We ran PET-OMAD-S (machine-learned potential) on tetragonal LiCa2NTe [#123] and found that its softest optical mode frequency at q = 0 (negative if unstable) is 106.7 cm-1, its direction-averaged lattice contribution to the thermal conductivity at room temperature is 4.793 W/mK, its κL perpendicular to c at room temperature is 5.100 W/mK, its κL,c(300 K) is 4.179 W/mK and its average κL at room temperature (isotopically pure) is 4.910 W/mK.

We ran PET-OMat-S (machine-learned potential) on orthorhombic Cs2Rb2NaLi3S4 [#42] and found that its softest optical mode frequency at q = 0 (negative if unstable) is 56.96 cm-1.

When rhombohedral Mg2Hg3Se3Te2 [#160] is calculated with PET-OMAD-S+D3(BJ) (machine-learned potential), the softest optical mode frequency at q = 0 (negative if unstable) is 13.19 cm-1.

When monoclinic SrCa4CdSe6 [#12] is calculated with r²SCAN, the softest optical mode frequency at q = 0 (negative if unstable) is 54.23 cm-1.

We ran SevenNet-0 (machine-learned potential) on NbCo2Cu [P4/mmm] (on the lattice of NbRh2Cu) and found that its softest optical mode frequency at q = 0 (negative if unstable) is -40.91 cm-1.

We ran PET-OMat-S (machine-learned potential) on monoclinic Cd4STe3 [#12] and found that its softest optical mode frequency at q = 0 (negative if unstable) is -44.27 cm-1.

When tetragonal NaBaSF [#129] (uniaxially strained by +1.2% along [001]) is calculated with PBEsol, the softest optical mode frequency at q = 0 (negative if unstable) is 69.64 cm-1, the average electronic part of the relative permittivity is 3.808, the isotropically averaged refractive index n(λ → ∞) is 1.951 and the birefringence n∥ − n⊥ relative to the optic axis is -0.079.

We ran PBEsol on rhombohedral CaPtCu2 [#160] and found that its softest optical mode frequency at q = 0 (negative if unstable) is 76.43 cm-1.

We ran MACE-MPA-0 (machine-learned potential) on tetragonal Ti2ZrZn [#99] and found that its softest optical mode frequency at q = 0 (negative if unstable) is 114.1 cm-1.

When hexagonal RbScO2 [#194] (at p = 1.5 GPa) is calculated with BEEF-vdW, the softest optical mode frequency at q = 0 (negative if unstable) is 67.90 cm-1.

When CsN3 [R-3m] is calculated with PET-MAD-S 1.6 (machine-learned potential), the softest optical mode frequency at q = 0 (negative if unstable) is 101.0 cm-1.

We ran rVV10 on trigonal PtTiTe3S [#156] (in the PtPdTe3S lattice) and found that its softest optical mode frequency at q = 0 (negative if unstable) is 46.32 cm-1.